Calculated properties

[r²SCAN+rVV10 shifted to the HSE06 gap] C17H17N3Zn (C2/c): n∞ = 1.89, high-frequency dielectric constant = 3.56, real refractive index (589 nm) = 2.00, optical anisotropy Δn in the long-wavelength limit = 0.453, birefringence at 589 nm = 0.548, direct absorption edge (α = 1 μm⁻¹) = 2.67 eV